DFT results

WC run on dreyerite (BVO), vanadium-site rhenium (Re_V), 1 in every 6 substituted (remark: doubtful: it includes the strain energy of another functional's geometry) finished: substitution energy E_sub = 5.07 eV
r2SCAN run on Hf3V2Ge3 [P63/mcm] finished: density of states within about 0.4 eV of the Fermi energy = 0.559 states/eV per atom
r2SCAN+D3(BJ) run on NpI3 [Cmcm], sheet, 2 layers finished: magnetic moment per atom = 1.00 μ_B/atom
HSE06 run on CsCl-type ruthenium monosilicide, ruthenium-site lithium (LiRu), 1 in every 16 substituted finished: density of states within about 0.4 eV of the Fermi energy = 0.157 states/eV per atom
r2SCAN+D4 run on In₆N₃PAs₂ [P31m], (101̄0) facet, 17.3 Å slab finished: surface energy σ = 0.23 J m⁻²
LAK run on KIrTeSe [C2/m] (remark: doubtful: it includes the strain energy of another functional's geometry) finished: enthalpy of mixing ΔH_mix from the R3̄m end members KIrTe₂ and KIrSe₂ = 31.89 meV atom⁻¹
PBEsol run on HP2-SiS2 [P21/c], Bi substituting for Si (site 1 of 3), 1 in 12 (remark: doubtful) finished: net magnetic moment of the simulation cell (spin only) = 0.333 μ_B, maximum atom-resolved spin moment = 0.067 μ_B
r2SCAN run on KZnB3O6 [P-1], Bi substituting for Zn, 1 in 4 finished: net magnetic moment of the simulation cell (spin only) = 1 μ_B
HSE06+D3 run on HfSn2S3Se3 [R3] finished: cell parameter a = 6.459 Å, lattice constant c = 18.83 Å, density = 5.484 g cm⁻³, ⟨d_NN⟩ = 2.576 Å, mean layer spacing = 6.277 Å
SCAN+rVV10 run on CsKNa₂Te₂ [P4mm], neutral neon interstitial (Neᵢ), calculated in a cell of 24 atoms finished: calculated width of the largest electronic gap close to E_F = 2.376 eV, calculated HOMO-LUMO gap = 2.376 eV
vdW-DF run on CrPdAs [Pnma] finished: density of states within about 0.4 eV of the Fermi energy = 0.321 states/eV per atom, spin polarization near E_F = 55.19 %, maximum atom-resolved spin moment = 3.070 μ_B
LDA run on PtPd₅ [C2/m], (100) facet, 6.7 Å slab finished: work function = 5.64 eV
HSE06 run on LaZnRhGe₂ [I4̄m2] (remark: doubtful: it includes the strain energy of another functional's geometry) finished: ΔH_f = -0.80 eV atom⁻¹
r2SCAN run on Pd₁₃B₂ [P1̄], palladium-site lithium (LiPd) (site 6 of 7), 1 in every 26 substituted finished: density of states within about 0.4 eV of the Fermi energy = 0.788 states/eV per atom
HSE06+D3(BJ) run on Pt₃SSe₃Te₂ [Cm] finished: density of states within about 0.4 eV of the Fermi energy = 0.173 states/eV per atom
PBEsol run on HfRhAs [P-62m], (10-10) surface, 17.2 Å film finished: density of states within about 0.2 eV of the Fermi energy = 0.522 states/eV per atom
LDA run on ScGeSbSe4 [R3m] finished: density of states within about 0.4 eV of the Fermi energy = 0.153 states/eV per atom
HSE06 run on MnFe₂Co₈Ni [Cmm2], (010) facet, 5.2 Å slab finished: calculated band gap E_g = 0.00 eV
PBEsol run on KNaPdSe2 [Cmc21] finished: frequency of the lowest Γ-point optical mode (negative values denote imaginary frequencies) = 37.33 cm^-1
LDA run on InAsS [P21/m], Ge substituting for In, 1 in 8 finished: calculated HOMO-LUMO gap = 0.000 eV
r2SCAN run on VGa₃ [I4/mmm], (100) facet, 9.2 Å slab finished: ⟨d_NN⟩ = 2.616 Å, z_max − z_min of the slab's atomic positions = 7.613 Å, minimum distance between any two atoms = 2.511 Å
HISS run on Zn₃STe₂ [Imm2] (remark: doubtful) finished: hole effective mass m_h* harmonically averaged over directions = 0.289 mₑ
HSE06 run on URhAl [P-62m], Ni substituting for Rh (next to 6 Al and 3 U), 1 in 9 finished: density of states within about 0.4 eV of the Fermi energy = 0.477 states/eV per atom, spin polarization near E_F = 4.87 %, net magnetic moment of the simulation cell (spin only) = 20.39 μ_B, maximum atom-resolved spin moment = 1.984 μ_B
r2SCAN+rVV10 run on Ca2FeO3Br [P4/nmm] (remark: not the ground state) finished: magnetic moment per atom = 0.67 μ_B/atom